DFT results

We ran v2-sregTM on Al1 Ca2 La1 N1 (space group #123) and found that its density of states within about 0.4 eV of the Fermi energy is 0.794 states/eV per atom.
When FeNi3Ga12 (space group Amm2) is calculated with GGA-PBEsol, the density of states within about 0.4 eV of the Fermi energy is 0.367 states/eV per atom and the energy of mixing ΔE_mix (reference states: NiGa₃ and FeGa₃, both in space group P42/mnm) is -7.412 meV per atom.
We ran r²SCAN+D3(BJ) on a neutral Mo interstitial in MoAs (space group P3m1) (36-atom cell) and found that its density of states within about 0.4 eV of the Fermi energy is 0.458 states/eV per atom.
We ran mBEEF on C2 Ge2 Si3 Sn1 (space group #156) and found that its density of states within about 0.4 eV of the Fermi energy is 0.084 states/eV per atom.